Simulation summary

crystal; case; theory; remark; result
Pca2_1 Hf0.5Zr0.5O2 (010) slab in vacuum (8 cation layers); polar axis c, Hf and Zr in alternate planes, with 2 H2O taken up on each face per 27 Å² cell; r2SCAN+rVV10; "the same calculation in HSE06 missed its lab check; sensitive to the arrangement of H; the k-mesh can miss a band edge"; bulk-referenced ionization potential (average of the two surfaces) 6.99 eV
Pca2_1 ZrO2 (011) slab in vacuum (8 cation layers); polar axis c, with 5 H2O taken up on each face per 38 Å² cell; r2SCAN+rVV10; "not checked against measurements; some molecules are loosely bound and turn easily; sensitive to the arrangement of H; the k-mesh can miss a band edge"; "ionization potential of the positively poled surface 4.60 eV; ionization energy of the negative polar surface 6.67 eV; electron affinity (positive polarization face) 1.44 eV; electron affinity (negative polarization face) 3.51 eV; theoretical E_gap (counting any surface states) 3.15 eV"